Simulation summary

compound, space group, system, theory, lowest optical-branch frequency at the BZ center (negative for an imaginary mode) [cm-1]
CdGeN2, "R-3m, No. 166", -, PBE+D3(BJ), 104.3
beta′-MgAg, -, biaxially strained by +3% in the (001) plane, PET-MAD-S 1.6 (machine-learned potential), 191.2